the gas-phase reaction AlMe2(OiPr) + H2O → AlMe(OH)(OiPr) + CH4 was studied in ωB97M-V//PBE0-D3(BJ) (remark: not checked against measurements; the reactants first form a complex; the barrier from the reactants' complex may be much higher), where its ΔH‡ (298 K), one step, relative to separated reactants equals -5.9 kJ/mol, its ΔG^‡ at 298 K, 1 bar for one step, referenced to isolated reactants equals 40 kJ/mol, its ΔG^‡ at 500 K, 1 bar for one step, referenced to isolated reactants equals 71 kJ/mol and its ΔG^‡ at 700 K, 1 bar for one step, referenced to isolated reactants equals 102 kJ/mol.
Within PBEsol + Landauer transport, the hcp Ru(0001) / 2.4 O atoms per nm² / CsCl-type NiAl(110) junction (bottom-to-top order, commensurate at 13:7 surface unit cells, ≤1.1% strain, close-packed directions aligned) (remark: the same calculation in r2SCAN missed its lab check on sharp joins of pure metals; an idealized interface; a lower structure may exist) is found to have an ASR (area-specific resistance) of 1.32 fΩ m², a ⟨R⟩ for electrons impinging from the bottom Ru lead of 71.7 %, a mean backscattering probability for electrons from the upper NiAl of 53.9 % and a G/A (Landauer) of 0.4762 ×10¹⁵ S/m².
Within r2SCAN+rVV10, the reaction Cd* + F* + CH3COOH(g) → Cd(CH3COO)* + HF(g) at a top Cd atom (originally bonded to 7 F) on CdF2 (111) (surface area of 1.50 nm² per cell) (remark: not checked against measurements) is found to have a ligand uptake energy (negative = exothermic) of -0.30 eV.
a free-standing (101) film of 8 cation layers cut from polar orthorhombic (Pca21) Hf0.5Zr0.5O2 (polar axis c, Hf and Zr in alternate planes, with 1 × (NH2⁻ added on the positive face and H⁺ added on the negative face) per 37 Å² cell) was studied in r2SCAN+rVV10 (remark: not checked against measurements), where its interlayer relaxation between cation layers 1 and 2 relative to the bulk (numbered from the positive polar surface) equals -9.0 %, its interlayer relaxation between cation layers 2 and 3 relative to the bulk (numbered from the positive polar surface) equals 2.3 %, its interlayer relaxation between cation layers 3 and 4 relative to the bulk (numbered from the positive polar surface) equals 0.5 %, its interlayer relaxation between cation layers 4 and 5 relative to the bulk (numbered from the positive polar surface) equals 0.1 %, its interlayer relaxation between cation layers 5 and 6 relative to the bulk (numbered from the positive polar surface) equals -1.7 % and its interlayer relaxation between cation layers 6 and 7 relative to the bulk (numbered from the positive polar surface) equals 4.9 %.
Within BEEF-vdW on rescaled rev-vdW-DF2 geometries, the Al3Ta(110) slab with one Sn atom substituted at the Ta site 1.3 Å below its Al-terminated surface (Sn shifts off the site during geometry optimization) (remark: the same calculation in rev-vdW-DF2 missed its lab check on pure metals) is found to have a substitution energy referenced to solid α-Sn and solid Ta of 1.72 eV and an impurity segregation energy, E(this site) − E(same site type 4.0 Å deep) of -1.20 eV.
the reaction of adsorbed HI with adsorbed O to give adsorbed OH and adsorbed I on Si-terminated PtSi(011) (lattice constants b < a < c) was studied in optB88-vdW//rev-vdW-DF2 (remark: not checked against measurements; the surface itself rearranges), where its surface reaction energy ΔE, each adsorbate in its own cell equals -2.26 eV.
Within LAK on r2SCAN geometries, an O atom (bonded to 2 Ga and 1 Zn; 3.81 Å from the defect) at interstitial H (charge +1; as a hydroxyl; nearest metals Ga at 2.4 Å, Ga at 2.5 Å, Zn at 2.9 Å, Zn at 3.1 Å and Ga at 3.2 Å) in amorphous InGaZnO4 with a low mass density of 5.24 g cm⁻³ (remark: such values missed their lab check; a learned potential made the glass) is found to have a ¹⁷O C_Q of 5.02 MHz.
Within binary-encounter-Bethe (BEB) theory on Hartree-Fock orbitals with an ωB97M-V threshold, gaseous MeCHO (name: acetaldehyde) (remark: not checked against measurements) is found to have an electron ionization (EI) cross-section peak energy of 86 eV.